Simulation summary

## TaN, thin (112̄0)-oriented layer, thickness t ≈ 9 Å
DFT (PBEsol) results
density of states within about 0.2 eV of the Fermi energy: 0.530 states/eV per atom